Calculated properties

Q: What does PBEsol give for PtNiCoAl3 [P4mm, No. 99]?
A: The bulk modulus is 190 GPa.

Task: estimate the PBEsol result for PdAgN2 [R-3m, No. 166].
Answer: bulk modulus 178 GPa

Q: What does PET-OMat-S (machine-learned potential) give for Al3InP3Sb [Pmm2, No. 25]?
A: The bulk modulus is 66 GPa.

Task: estimate the rVV10 result for AsSb3Se3Te3 [Pm, No. 6].
Answer: bulk modulus 31 GPa

Task: estimate the SevenNet-l3i5 (machine-learned potential) result for TaSi2C3 [I-4m2].
Answer: bulk modulus 171 GPa

Q: What does PBEsol give for Sn2GeSi5 [P3m1]?
A: The bulk modulus is 71 GPa.

Q: What does PBEsol give for HgZn3STe3 [R3m]?
A: The bulk modulus is 51 GPa.

Task: estimate the MACE-MPA-0 (machine-learned potential) result for Sc3Pd2Ag [P4/mmm].
Answer: bulk modulus 85 GPa

Task: estimate the PBEsol result for La2NiInC [P4/mmm].
Answer: bulk modulus 85 GPa

Task: estimate the PBEsol result for PbMg4Te2SSe2 [Cm, No. 8].
Answer: bulk modulus 55 GPa

Q: What does MACE-MPA-0 (machine-learned potential) give for CaBi2SnO6 [R3, No. 146]?
A: The bulk modulus is 77 GPa.

Task: estimate the PBEsol result for CsRb4I5 [Immm, No. 71].
Answer: bulk modulus 11 GPa

Q: What does PBEsol give for AgRhSnS4 [Imma, No. 74]?
A: The bulk modulus is 90 GPa.

Task: estimate the PBEsol result for CaPbCdO2Br2 [Cm].
Answer: bulk modulus 42 GPa

Q: What does rVV10 give for Ge2S2SeTe [P3m1, No. 156]?
A: The bulk modulus is 39 GPa.

Task: estimate the PBEsol result for Ca2FeCo3Si4 [C222, No. 21].
Answer: bulk modulus 122 GPa